crystal  symmetry  theory  enthalpy of formation [eV/atom]
Zn₂InPN₄  Pmn2₁  r²SCAN+rVV10  -0.51